gas-phase DEA reaction IrH(CO)$_4$ + e⁻ → Ir(CO)$_4$ + H⁻
functional: ωB97M-V//ωB97X-D3(BJ)
remark: not checked against measurements
thermochemical threshold energy at 0 K: 2.45 eV

gas-phase dissociative ionization e⁻ + MoO2Cl(NMe2) → MoO2(NMe2)⁺ + Cl + 2 e⁻
functional: B2GP-PLYP-D3(BJ)//ωB97X-D3(BJ)
remark: not checked against measurements
thermochemical threshold energy at 0 K: 12.17 eV

fragmentation of an isolated Co(CO)(NO)(OH$_2$) molecule into Co(CO)(NO)⁻ and H$_2$O upon electron attachment
functional: r2SCAN-D4//ωB97X-D3(BJ)
remark: not checked against measurements
thermochemical threshold energy at 0 K: -0.64 eV

ion-pair production in the gas phase (e + NBr$_2$ → NBr⁺ + Br⁻ + e)
functional: r2SCAN-D4//ωB97X-D3(BJ)
remark: not checked against measurements
thermochemical threshold energy at 0 K: 8.93 eV

gas-phase DEA reaction SnFCl$_3$ + e⁻ → SnFCl$_2$ + Cl⁻
functional: ωB97M-V//ωB97X-D3(BJ)
remark: not checked against measurements
thermochemical threshold energy at 0 K: -0.02 eV

reaction ZnBr(g) + e⁻ → Zn⁺(g) + Br⁻(g) + e⁻
functional: ωB97M-V//ωB97X-D3(BJ)
remark: not checked against measurements
thermochemical threshold energy at 0 K: 7.75 eV

dissociative attachment process e + BO$_2$ → O + BO⁻ in the gas phase
functional: r2SCAN-D4//ωB97X-D3(BJ)
remark: not checked against measurements
thermochemical threshold energy at 0 K: 3.48 eV

gas-phase dissociative electron attachment e⁻ + ZnCl(OiPr) → Zn(OiPr)⁻ + Cl
functional: r2SCAN-D4//ωB97X-D3(BJ)
remark: not checked against measurements
thermochemical threshold energy at 0 K: 2.82 eV

gas-phase dissociative electron attachment e⁻ + SnMe(OH)2 → Sn(OH)2 + CH3⁻
functional: PBE0-D3(BJ)//ωB97X-D3(BJ)
remark: not checked against measurements
thermochemical threshold energy at 0 K: 0.90 eV

As(CF$_3$)⁺ (rearranged structure) + CF$_3$⁻ ion-pair channel of electron collisions with As(CF$_3$)$_2$ in the gas phase
functional: ωB97M-V//ωB97X-D3(BJ)
remark: not checked against measurements
thermochemical threshold energy at 0 K: 9.25 eV

gas-phase EI fragmentation pathway WF$_2$ + e⁻ → WF + F⁺ + 2e⁻
functional: CCSD(T)//ωB97X-D3(BJ)
remark: not checked against measurements; a ground state's spin is unsure
thermochemical threshold energy at 0 K: 23.72 eV

the gas-phase dissociative electron attachment e⁻ + InCl(OiPr) → InCl + OiPr⁻
functional: ωB97M-V//ωB97X-D3(BJ)
remark: not checked against measurements
thermochemical threshold energy at 0 K: -0.61 eV

gas-phase ion-pair formation e⁻ + SiMe2(OH) → SiMe(OH)⁺ + CH3⁻ + e⁻
functional: ωB97M-V//ωB97X-D3(BJ)
remark: not checked against measurements
thermochemical threshold energy at 0 K: 10.22 eV

gas-phase ion-pair formation e⁻ + AsCl2(NEtMe) → AsCl2⁻ + NEtMe⁺ (rearranged) + e⁻
functional: PBE0-D3(BJ)//ωB97X-D3(BJ)
remark: not checked against measurements; a ground state's spin is unsure
thermochemical threshold energy at 0 K: 6.06 eV

gas-phase ion-pair formation e⁻ + MoCl3(OMe) → MoCl3⁻ + OCH3⁺ (rearranged) + e⁻
functional: ωB97M-V//ωB97X-D3(BJ)
remark: not checked against measurements
thermochemical threshold energy at 0 K: 7.84 eV

gas-phase EI fragmentation pathway Al(CF$_3$)Cl$_2$ + e⁻ → Al(CF$_3$)Cl + Cl⁺ + 2e⁻
functional: B2GP-PLYP-D3(BJ)//ωB97X-D3(BJ)
remark: not checked against measurements
thermochemical threshold energy at 0 K: 17.82 eV